| Compound | Symmetry | measured | Functional | Remark | Result |
|---|---|---|---|---|---|
| Cr₃Se₈Sn₂ | C2/m | - | DFT (r2SCAN) | - | net magnetization 0.64 μB per atom |
| antifluorite magnesium germanide | Fm3̄m | bulk modulus 54.6 GPa (Voigt average from measured stiffnesses) | DFT-PBEsol | - | bulk modulus 53 GPa |
| Co₅Ta₃ | Cmmm | - | DFT-PBEsol | - | reflectance at 589 nm 59.30 %; refractive index at 193 nm 1.123 |
| Pb₃S₅Zn₂ | I4̄m2 | - | DFT (LDA) | doubtful: the gap is so narrow that the bands may be crossed or inverted | calculated minimum direct energy gap 0.542 eV |